First-principles data

GaAlBi2 [P1], Sb substituting for Bi (site 6 of 6), 1 in 12; PBE0 (remark: doubtful: the k-mesh, or the interpolation on it, may be too coarse); theoretical largest spacing between adjacent energy levels near the Fermi level 0.466 eV; theoretical occupied-unoccupied gap 0.466 eV
TaNbMo2O11 [#160], two-dimensional structure, 1L; HSE06@PBE; theoretical E_gap 4.28 eV